HSE06 hybrid DFT gives monoclinic C₁₆H₁₄Ag₄I₅N (Pc, #7) a calculated smallest direct band-gap energy E_g,dir of 1.98 eV, a calculated E_g^SOC of 1.78 eV and a calculated smallest direct gap including spin–orbit coupling (SOC) of 1.78 eV.